DFT results

Zn$_2$SnO$_4$ (P$_{4122}$) doped to 1.5×10²¹ cm⁻³ with Ti on the Zn sublattice (6.25% of sites), periodic array of neutral dopants, site beside 6 O, at the undoped r2SCAN lattice, site symmetry 2, no spin-orbit coupling by HSE06 on r2SCAN geometries (remark: not checked against measurements) -> calculated centroid of the majority-spin Ti d-derived in-gap level, measured from the valence band maximum 2.53 eV, calculated lower band edge of the majority-channel Ti d gap level with respect to the VBM 2.51 eV, calculated upper edge of the majority-spin titanium d level in the band gap above the valence-band maximum 2.54 eV, occupancy of the majority-spin Ti d-like gap state 100 %, fraction on Ti of the majority-spin Ti d level in the gap 86 %